First-principles data

According to HSE03, Ni2Cu4Al (R3m, no. 160) (under biaxial strain of -2.4% in the (0001) plane, other dimensions fixed) (remark: doubtful) has a spin polarisation of the electronic states near the Fermi level of -14.24 % and a largest local magnetic moment (spin contribution) of 1.045 Bohr magnetons.
According to vdW-DF-C09, Cs2VBr4I2 (I4/mmm, no. 139) has a spin polarisation of the electronic states near the Fermi level of 98.48 % and a largest local magnetic moment (spin contribution) of 1.150 Bohr magnetons.